Simulation summary

Crystal & Symmetry & Case & Theory & Result \\
\hline
Hf2 N1 Sc2 & #123 & - & DFT-r2SCAN & formation energy -0.70 eV/atom \\
Co4 Ir1 Pt4 & #12 & - & DFT-r2SCAN & formation energy -0.04 eV/atom \\
Mg2 S3 Zn1 & #36 & - & DFT-HSE06 & calculated band gap 4.19 eV \\
MgPo & F-43m & - & r²SCAN+rVV10 & bulk modulus 33 GPa \\
lanthanum tantalate & #15 & - & DFT-HSE06 & calculated least direct gap 5.87 eV; calculated band gap with spin-orbit coupling 5.69 eV \\
Cr2 O8 Ti1 & #12 & - & DFT-HSE06 & calculated least direct gap 2.76 eV \\
Tl2Mg24Te13Se13 & R3 & - & HSEsol & formation energy -1.10 eV/atom \\
MgPt3 & Pm-3m & (221) surface & DFT-PBEsol & work function 4.73 eV \\
orthorhombic SZO & #62 & - & DD-r²SCANH with spin-orbit coupling & calculated band gap 6.34 eV \\
D019 Fe3Sn & #194 & - & DFT-r2SCAN & density 8.38 g/cm³; energy above competing phases 64 meV/atom; cohesive energy 4.25 eV/atom; states at Fermi level 0.56 per eV per atom \\
Cu1 Ga3 P2 Se2 & #115 & - & DFT-r2SCAN & shear modulus 42 GPa; Young's modulus 108 GPa \\
Li5 Se49 Ta24 & #8 & - & r²SCAN+rVV10 & magnetic moment 0.00 μB/atom \\